Computed values

Calculations on Cs2ZnBr4 (caesium tetrabromozincate) (Pnma, #62) with r²SCAN yield a crystal density of 3.99 g cm⁻³, a ΔE vs. competing phases of -19 meV atom⁻¹ and a crystal binding energy relative to isolated atoms of 2.86 eV atom⁻¹. Calculations on Nb6RhPd (P4/mmm, #123) with r²SCAN yield a crystal density of 9.41 g cm⁻³, a ΔE vs. competing phases of 119 meV atom⁻¹, a crystal binding energy relative to isolated atoms of 6.15 eV atom⁻¹ and a total density of states (TDOS) at EF of 0.81 per eV per atom. With r2SCAN+rVV10, we obtain for InSn2I5 (I4/mcm, #140) a crystal density of 5.60 g cm⁻³, a ΔE vs. competing phases of 12 meV atom⁻¹ and a crystal binding energy relative to isolated atoms of 2.62 eV atom⁻¹. With r²SCAN, we obtain for ZnBeTe2 (P-4m2, #115) a crystal density of 5.36 g cm⁻³, a ΔE vs. competing phases of 19 meV atom⁻¹ and a crystal binding energy relative to isolated atoms of 2.95 eV atom⁻¹. With r²SCAN, we obtain for HoNi3Be2 (P6/mmm, #191) a crystal density of 8.28 g cm⁻³, a ΔE vs. competing phases of -24 meV atom⁻¹ and a total density of states (TDOS) at EF of 0.42 per eV per atom. Calculations on Ag4SnSe5 (P1, #1) (NSP calculation) with optB86b-vdW yield a crystal density of 6.47 g cm⁻³. With r2SCAN+rVV10, we obtain for In2MoO6 (P42/mnm, #136) a crystal density of 6.37 g cm⁻³, a ΔE vs. competing phases of 47 meV atom⁻¹ and a crystal binding energy relative to isolated atoms of 5.10 eV atom⁻¹. With r²SCAN, we obtain for Th2Ge3Sb (Cmmm, #65) a crystal density of 9.06 g cm⁻³, a ΔE vs. competing phases of 8 meV atom⁻¹, a crystal binding energy relative to isolated atoms of 5.07 eV atom⁻¹ and a total density of states (TDOS) at EF of 0.36 per eV per atom. With rev-vdW-DF2, we obtain for Pr3Nd2N4 (P-3m1) a crystal density of 7.24 g cm⁻³, a ΔE vs. competing phases of 6 meV atom⁻¹ and a total density of states (TDOS) at EF of 0.43 per eV per atom. With r²SCAN, we obtain for CaNiSn (P21/c) a crystal density of 5.37 g cm⁻³, a ΔE vs. competing phases of 18 meV atom⁻¹, a crystal binding energy relative to isolated atoms of 3.82 eV atom⁻¹ and a total density of states (TDOS) at EF of 0.32 per eV per atom. Calculations on Mn2Fe3Al3 (Immm, #71) with r²SCAN yield a crystal density of 5.66 g cm⁻³, a ΔE vs. competing phases of 63 meV atom⁻¹, a crystal binding energy relative to isolated atoms of 4.10 eV atom⁻¹ and a total density of states (TDOS) at EF of 0.48 per eV per atom. Calculations on Y2Rh3In (R-3m, #166) with r²SCAN yield a crystal density of 8.73 g cm⁻³, a ΔE vs. competing phases of 87 meV atom⁻¹, a crystal binding energy relative to isolated atoms of 5.24 eV atom⁻¹ and a total density of states (TDOS) at EF of 0.55 per eV per atom. With r²SCAN, we obtain for C4N4Te (P212121, #19) a crystal density of 2.39 g cm⁻³, a ΔE vs. competing phases of 538 meV atom⁻¹ and a crystal binding energy relative to isolated atoms of 5.23 eV atom⁻¹. With r²SCAN, we obtain for SrSn2O5 (Cmce, #64) a crystal density of 6.12 g cm⁻³, a ΔE vs. competing phases of 172 meV atom⁻¹ and a crystal binding energy relative to isolated atoms of 4.90 eV atom⁻¹. With r²SCAN, we obtain for Sc2In2Se (R-3m, #166) a crystal density of 5.52 g cm⁻³, a ΔE vs. competing phases of 161 meV atom⁻¹, a crystal binding energy relative to isolated atoms of 3.93 eV atom⁻¹ and a total density of states (TDOS) at EF of 0.63 per eV per atom. With r²SCAN, we obtain for Ca2LaN2 (R-3m, #166) a crystal density of 3.68 g cm⁻³, a ΔE vs. competing phases of 22 meV atom⁻¹, a crystal binding energy relative to isolated atoms of 4.66 eV atom⁻¹ and a total density of states (TDOS) at EF of 0.16 per eV per atom.